First-principles data

monoclinic Y2TaNbO8 [#5], (001) in-plane biaxial strain of +2%; DFT-PBEsol; hole mass (harmonic mean over directions): 1.808 m_e; energy relative to the unstrained cell: 6.323 meV/atom; mean in-plane stress, positive in tension: 4.200 GPa
tetragonal ordered Cd0.5Zn0.5Te [#115], uniaxial strain ∥ [001]: -1.6%; MS2; hole mass (harmonic mean over directions): 0.210 m_e; energy relative to the unstrained cell: 0.843 meV/atom; uniaxial stress, positive in tension: -0.507 GPa
monoclinic Al4GeO8 [#12]; DFT (LDA); hole mass (harmonic mean over directions): 4.225 m_e
tetragonal ordered Hf0.5Zr0.5O2 [#115], 4 GPa; DFT-PBE (remark: doubtful); hole mass (harmonic mean over directions): 1.624 m_e
orthorhombic HfGeO4 (hafnium germanate) [#18]; mBJ (remark: doubtful); hole mass (harmonic mean over directions): 1.984 m_e
CdAl2S4 [I-4], at 4 GPa; DFT-PBEsol (remark: doubtful); hole mass (harmonic mean over directions): 0.524 m_e
monoclinic AlGaHfMoO8 [#8], (010) in-plane biaxial strain of +1.2%; DFT-PBEsol (remark: doubtful); hole mass (harmonic mean over directions): 6.010 m_e
SnGe4SeTe4 [Cm], +2% biaxial strain in the (010) plane; DFT-PBE; hole mass (harmonic mean over directions): 0.240 m_e